- CsYSnCl6 (P312, trigonal), (11-20) surface, 3.6 Å film: PBEsol electron affinity (EA) 3.4 eV
- ordered Cd0.4Zn0.6S0.4Se0.6 (Imm2, orthorhombic), (100) surface, 4.0 Å film: LDA electron affinity (EA) 3.7 eV
- Cr2O3 (Immm), (010) surface, 7.7 Å film: PBEsol (remark: not the ground state) electron affinity (EA) 3.9 eV [experiment: Cr2O3 (R-3c): electron affinity 3.93 eV]
- Fe2P2O7, thin film exposing the (010) face, about 12 Å thick, with Co for the outermost Fe: PBEsol electron affinity (EA) 5.2 eV